{"formula": "melt-quenched amorphous InGaZnO4 (quench rate 270 K/ps)", "case": "O atom (bonded to 2 In and 2 Zn; 3.00 Å from the defect) at an O vacancy holding one H (charge -1; as H on metal; the missing O was bonded to 1 In, 1 Ga and 1 Zn; nearest metals Zn at 1.5 Å, Ga at 2.0 Å, In at 2.8 Å, In at 3.2 Å and Ga at 3.3 Å)", "xc": "LAK on r2SCAN geometries", "remark": "such values missed their lab check; a learned potential made the glass; it may ionize in a larger cell; metals trap two of the electrons, and in HSE06 such forms are almost never as stable as charge +1", "¹⁷O quadrupole coupling C_Q (eQV_zz/h) [MHz]": -2.14}